| compound | space group | functional | average volume per atom [Å3/atom] |
|---|---|---|---|
| lutetium bismuth oxide (LuBiO3) | R3c, No. 161 | DFT (r2SCAN) | 15.2 |